First-principles data

Formula  Symmetry  Case  Functional  Remark  Result
La2PdSb2  P63mc  -  BLYP  doubtful  density of states N(E) averaged over approximately EF ± 0.4 eV 0.228 states/eV per atom
Ni6ZnSn  P-6m2  Fe substituting for Ni (site 2 of 2), 1 in 18  HSE  doubtful: the cell isn't fully relaxed  density of states N(E) averaged over approximately EF ± 0.4 eV 0.258 states/eV per atom; spin polarization near the Fermi level -8.49 %; total magnetic moment per cell 13.56 μB; largest local spin magnetic moment μ_spin 3.288 μB
Sc6ZnBi2  P-62m  -  LDA  -  density of states N(E) averaged over approximately EF ± 0.4 eV 1.382 states/eV per atom
Ru2Si  C2/m  -  HSE  -  density of states N(E) averaged over approximately EF ± 0.4 eV 0.451 states/eV per atom
SrAg2BiF8  No. 2  neutral bismuth on the silver site (Bi(Ag)), supercell size: 36 atoms  r²SCAN  -  density of states N(E) averaged over approximately EF ± 0.4 eV 0.481 states/eV per atom
Zr2B  No. 160  -  LDA  -  density of states N(E) averaged over approximately EF ± 0.4 eV 0.848 states/eV per atom
Pb2HgSnTe2Se2  No. 10  -  GGA-PBEsol  -  density of states N(E) averaged over approximately EF ± 0.4 eV 0.252 states/eV per atom
Ta2W5Mo  No. 55  neutral vacancy on the tantalum sublattice (V(Ta)), supercell size: 32 atoms  TM  -  density of states N(E) averaged over approximately EF ± 0.4 eV 0.565 states/eV per atom
Sc3ZrN4  No. 65  neutral vacancy on the scandium sublattice (V(Sc)) (site 2 of 2), supercell size: 32 atoms  HSE  -  density of states N(E) averaged over approximately EF ± 0.4 eV 0.073 states/eV per atom
Mn3FeSi4  R3  neutral Fe-on-Si antisite (next to 1 Fe, 6 Mn and 6 Si), 32-atom cell  HISS  -  density of states N(E) averaged over approximately EF ± 0.4 eV 0.284 states/eV per atom; spin polarization near the Fermi level -26.72 %; total magnetic moment per cell 42.89 μB; largest local spin magnetic moment μ_spin 3.228 μB
A15 V3Al  -  silver replacing aluminum (Ag(Al)), 25% Ag-doped  HSE12  -  density of states N(E) averaged over approximately EF ± 0.4 eV 0.580 states/eV per atom; spin polarization near the Fermi level -0.76 %; total magnetic moment per cell 5.946 μB; largest local spin magnetic moment μ_spin 0.390 μB
Au10ZnAgSb2  No. 139  -  r²SCAN  -  density of states N(E) averaged over approximately EF ± 0.4 eV 0.377 states/eV per atom; mixing energy relative to Au5AgSb and Au5ZnSb in the P4/mmm structure 1.547 meV/atom